{"compound": "gaseous SbCl3(NMe3)", "system": "name: trichloro(trimethylamine)antimony", "method": "ωB97M-V//ωB97X-D3(BJ)", "cation total energy change from the neutral's equilibrium geometry to its own (a weakly bound complex of fragments) [eV]": -1.25}
{"compound": "dimerized Si(100) (2×1) fully covered by OH/H pairs, one per dimer, with the OH groups in line along one side of the row", "system": "surface Si atom (bonded to H and 2 Si, and to C of the adsorbate; 1.4 Å below the adsorbate-free surface's top heavy atom) beside reacted HCHO (inserted into a surface Si-Si bond), coverage = 0.85/nm2", "method": "r2SCAN ΔSCF on r2SCAN+rVV10 geometries", "remark": "the surface is metastable, as it has a lower form; other products may be lower", "Si 2p3/2 core-level binding energy (CLBE, from the surface's pre-adsorption vacuum level, aligned to one measured peak) [eV]": 104.03, "XPS chemical shift of Si 2p3/2 from the substrate component [eV]": 0.46, "initial-state part of BE(Si 2p3/2) − BE(substrate Si 2p3/2) [eV]": -0.05, "relaxation contribution to the Si 2p3/2 chemical shift with respect to the substrate peak [eV]": 0.51}
{"compound": "Zr at the Mo/TaN coincidence phase boundary, (110) plane of Mo against the Ta-terminated (0001) plane of WC-type TaN", "system": "interfacial solute density of one atom per 1.05 nm², 15:14 surface cells in coincidence at 0.4°, TaN side strained by 1.4% and -0.7%", "method": "r2SCAN", "remark": "this method missed its lab check; an idealized interface, with no sites tried inside the TaN; the host has moments that may be an artifact", "Rice-Wang change in cleavage work per impurity atom (negative when embrittling), impurity left on the TaN side of the cleaved interface [eV]": -0.36, "solute-induced change in the work of separation per unit area, with the solute left on the TaN fracture surface [J/m2]": -0.05}
{"compound": "MgZnO2", "space_group": "Pmc21, no. 26", "system": "cerium replacing magnesium (CeMg), ordered alloy, under the most favorable growth conditions for the defect, Δμ_Ce = -4.6 eV and Δμ_Mg = -2.66 eV relative to the elemental phases", "method": "r2SCAN with HSE06 band edges", "remark": "the host itself is unstable; the chemical potentials are unsure; an unsure finite-size correction; not checked against measurements", "energy of formation for net charge +2 with the electron chemical potential at the VBM [eV]": -3.73, "energy of defect formation with the Fermi level at the gap centre [eV]": 0.14}
{"compound": "α-quartz SiO2", "space_group": "P3221, no. 154", "system": "carbon replacing silicon adjacent to fluorine replacing oxygen (CSi–FO), total magnetic moment 1 μB for q = 0 and 0 μB for q = -1, metastable configuration at q = -1", "method": "HSE06", "remark": "it has rearranged away from the named sites", "ε(-/0) − E_v [eV]": 6.50, "E_c − ε(-/0) [eV]": 1.32}
{"compound": "GaP", "space_group": "F-43m, no. 216", "system": "Ga-site In at a perfect 60° dislocation with Ga core, Burgers vector 1/2⟨110⟩, line along ⟨110⟩, glide plane (111), core structure: glide set, with a 5/7 ring and a single period, one defect per 15.4 Å of line", "method": "r2SCAN", "In nearest-neighbour distance at the dislocation core (q = 0) [angstrom]": 2.53, "Löwdin charge on In at the dislocation core in charge state 0 [e]": 0.33, "separation between the most favourable binding site and the centre of the dislocation core in charge state 0 [angstrom]": 3.4, "percentage excess in Voronoi volume, in the pristine core, at its preferred site in charge state 0 [%]": 10.5}
{"compound": "reaction Si3H8* → SiH3SiH2* + SiH3* on Si-terminated CoSi2(111) precovered with 1.3 iPr-amd per nm²", "system": "1.49 nm² cell, iPr-amd: N,N'-diisopropylacetamidinate", "method": "harmonic transition-state theory on r2SCAN+rVV10//rev-vdW-DF2", "remark": "the same calculation in rev-vdW-DF2 missed its lab check on clean surfaces' barriers; a lower path, on which other bonds change too, may exist; only an estimate, as no saddle converged", "lg(k_fwd/s⁻¹) at 200 °C": 7.5, "lg(k_fwd/s⁻¹) at 300 °C": 8.2, "lg(k_fwd/s⁻¹) at 400 °C": 8.7, "log10(k_rev/s⁻¹) at 300 °C, per site at unit coverages": -5.6, "log10 of the reactive sticking coefficient at 300 °C, neglecting site blocking by the layer": -5.3}
{"compound": "the reaction Ni(CH3CH(CH2)CH3)Cl* → Ni(CH3C(CH2)CH3)Cl* + H* on Al-terminated NiAl(100)", "method": "rev-vdW-DF2", "remark": "the barrier may be too low, as DFT didn't follow the whole path", "C–H distance in the transition state, breaking bond [angstrom]": 1.63, "ν_imag of the transition state (magnitude, slab frozen) [cm^-1]": 775, "net Bader charge on the adsorbate in the activated complex [e]": -2.18, "ZPE difference between transition state and initial state [eV]": -0.08}
{"compound": "fluorinated monoclinic HfO2(-111), with 18.3 F per nm², after adding 3.1 HF per nm²", "system": "one impact of a neutral 25 eV Ar atom, impinging normally, impact parameters 1.60 Å (F, 2.5 Å below the top) and 0.76 Å (F, 3.6 Å below the top), slab 0 K, depth below the host's uppermost atom, negative if above", "method": "r2SCAN molecular dynamics", "remark": "the total energy wasn't well conserved; one trajectory, not a mean", "PE gain (t = 1.2 fs) [eV]": -0.02, "PE gain (t = 7.1 fs) [eV]": 0.00, "PE gain (t = 13 fs) [eV]": 0.10, "PE gain (t = 18.9 fs) [eV]": 0.23, "PE gain (t = 24.9 fs) [eV]": 0.25, "PE gain (t = 30.8 fs) [eV]": 0.53}
{"compound": "HfSiO4", "space_group": "I41/amd", "system": "Al on Si's site next to a vacancy of O, charge 0, Cs symmetry, atom: the defect's Al, with 3 O as neighbours", "method": "r2SCAN", "largest principal self-force constant with all other atoms frozen [eV/Å²]": 40.3, "middle eigenvalue of the on-site force-constant matrix with all other atoms held fixed [eV/Å²]": 25.6, "on-site force constant along the softest direction (all other atoms fixed) [eV/Å²]": 11.6}
{"compound": "fluorinated m-HfO2(-111) with 18.3 F/nm²", "system": "reaction Hf(HCOO)3* + F* + HCOOH(g) → Hf(HCOO)4* + HF(g) at a top Hf atom (originally bonded to 6 F; already out on the surface, 6.3 Å from its lattice site), rebuilt surface geometry, in-plane cell area 1.31 nm²", "method": "rev-vdW-DF2//r2SCAN+rVV10", "remark": "not checked against measurements; includes a rearrangement of the surface; the last uptake includes an O atom's return to its site; the surface has many rebuilt forms, and lower ones may exist; the surface is metastable, as it has a lower form", "ligand uptake energy (negative = exothermic) [eV]": -0.31}
{"compound": "Zr(NEtMe)4 adsorbed on bare Al(111)", "system": "intact molecule, surface coverage 0.69 nm^-2", "method": "r2SCAN+rVV10", "remark": "this method missed its lab check", "energy of adsorption, negative when adsorption is favorable [eV]": -1.71}
{"compound": "aqueous oxidation of the Si-P bond of Si(OH)3-PH2 (a cluster model of phosphorus-doped silicon) by HO2⁻", "system": "stepwise oxidation mechanism, 3 additional explicit waters, etchant concentration 1 mol/L", "method": "r2SCAN-D4/SMD//B3LYP-D4", "remark": "this method missed its lab check", "Gibbs free energy of the reactant complex relative to the separated reactants at 25 °C [kJ mol⁻¹]": -24.7, "G_rel of the 1st TS (forming Si–O bond, 25 °C, zero at separated reactants) [kJ mol⁻¹]": 16.2, "Gibbs energy change from the separated reactants to the first intermediate (adduct) at 25 °C [kJ mol⁻¹]": -0.8, "free energy of the second transition state (Si–P bond breaking) relative to the isolated reactants at 25 °C [kJ mol⁻¹]": 17.6, "Gibbs energy of the 2nd intermediate with respect to the infinitely separated reactants at 25 °C (bond ruptured, new group attached to the centre) [kJ mol⁻¹]": -22.7, "ΔG_TS3 (relative to separated reactants, P-O formation, O-O cleavage, T = 25 °C) [kJ mol⁻¹]": -8.5}
{"compound": "non-crystalline In–Ga–Zn oxide with [In]:[Ga]:[Zn] = 5:1:3", "system": "O atom (bonded to 1 Ga and 3 Zn; 3.19 Å from the defect) at interstitial H (charge -1; as H on metal; nearest metals In at 2.0 Å, In at 2.0 Å, Zn at 2.6 Å, Zn at 3.0 Å and Ga at 3.2 Å)", "method": "HSE06 on r2SCAN geometries", "remark": "such values missed their lab check; a learned potential made the glass; usually not the lowest form at this charge", "¹⁷O quadrupolar coupling constant C_Q [MHz]": 3.21}
{"compound": "the reaction Rh(CH2CHCHCH2)(Cp)* → Rh(CH2CHCHCH)(Cp)* + H* on Rh(111) precovered with 10.2 O per nm²", "system": "1.57 nm² cell", "method": "rev-vdW-DF2", "remark": "this method missed its lab check on clean surfaces' barriers; an adsorbate's ring lies on the surface, and has nearly left its metal", "forward barrier E_a,fwd, referenced to the adsorbed reactant [eV]": 1.46}
{"compound": "4H-SiC", "system": "aluminum replacing silicon (AlSi), 4H, q = -1, point group C3v", "method": "RPBE at r2SCAN's lattice", "⟨d(Al–C)⟩ over 4 C neighbors of the defect Al [angstrom]": 1.974}
{"compound": "one H atom on unsupported pristine monolayer MoS2 in the 1H phase", "method": "HSE06-D3(BJ) on r2SCAN+rVV10 geometries", "remark": "r2SCAN+rVV10 missed the one such barrier measured; the atom probably desorbs more easily than it passes; partly strain, at r2SCAN+rVV10's lattice constant", "energy barrier for passing through the sheet from the landing site [eV]": 0.95}
{"compound": "reaction SiH4* → SiH3* + H* on Si-terminated PtSi(011) (axes b < a < c) precovered with 3.8 CH2CHCH2 per nm²", "system": "surface cell area 1.58 nm²", "method": "optB88-vdW//rev-vdW-DF2", "remark": "not checked against measurements", "reaction energy E_rxn, non-interacting separate adsorbates [eV]": -0.71}
{"compound": "a-InZnO (In:Zn = 2:1)", "system": "Zn atom (bonded to 4 O; 3.66 Å from the defect) at an O vacancy holding two H (charge +2; as one H on metal and a hydroxyl; the missing O was bonded to 1 In and 2 Zn; nearest metals Zn at 1.7 Å, In at 2.1 Å, Zn at 2.5 Å, In at 3.4 Å and In at 3.5 Å)", "method": "HSE06 on r2SCAN geometries", "remark": "such values missed their lab check; a learned potential made the glass", "⁶⁷Zn quadrupolar coupling constant C_Q [MHz]": -14.1}
{"compound": "acetylacetonate complex Al(acac)(CH3) adsorbed on the Al-terminated (10-11) surface of Ni2Al3", "system": "acac: acetylacetonate", "method": "rev-vdW-DF2", "net QTAIM charge on the adsorbate [e]": -1.53, "ΔWF on adsorption, 1.21 nm² per adsorbate [eV]": -0.18, "top harmonic vibrational frequency of the adsorbed species [cm^-1]": 3060}
{"compound": "amorphous In-Ga-Zn oxide (In:Ga:Zn = 2:3:1)", "system": "O atom (bonded to 2 In and 1 Zn; 3.78 Å from the defect) at interstitial H (charge -1; as a hydroxyl; nearest metals Zn at 2.3 Å, Ga at 2.5 Å, In at 2.7 Å, In at 3.0 Å and Ga at 3.1 Å)", "method": "LAK on r2SCAN geometries", "remark": "such values missed their lab check; a learned potential made the glass; it may ionize in a larger cell; metals trap two of the electrons, and in HSE06 such forms are almost never as stable as charge +1; includes a lasting rearrangement of the glass", "¹⁷O quadrupolar coupling constant C_Q [MHz]": 4.16}
{"compound": "monolayer SiGeS2 in the SnS structure, Si and S on top, Ge and S at the bottom", "system": "relaxed from a polar initial structure", "method": "HSE06 on r2SCAN+rVV10 geometries", "remark": "not checked against measurements; another form is lower than the polar one", "in-plane 2D electric polarization [pC/m]": 603, "electrostatic potential difference (top vacuum minus bottom vacuum) [V]": -0.713, "mean effective charge of a metal cation over its polar off-centre shift [e]": 3.9}
{"compound": "hydroxylated anatase TiO2(001) at a terminal OH coverage of 4.7 nm⁻²", "system": "C atom (bonded to 2 H and 2 C; one of 2 alike) of intact adsorbed butanal, coverage = 0.78/nm2", "method": "HSE06 ΔSCF on r2SCAN+rVV10 geometries", "remark": "not checked against measurements; the real surface's full reconstruction is left out; at best metastable, as a reacted form is lower; a bond of the surface opens", "core-level C 1s binding-energy shift (relative to C bonded to 2 H and 2 C in gaseous butanal, a mean over 2 such atoms) [eV]": -0.36}
{"compound": "monoclinic (P21/c) HfO2 with Sc on 9.38% of the cation sites and P on 9.38% of the cation sites", "system": "stress-free, one quasi-random Hf26Sc3P3O64 cell", "method": "PBEsol", "remark": "not checked against measurements", "energy above the polar orthorhombic phase (Pca2_1) [meV per formula unit]": -54.7}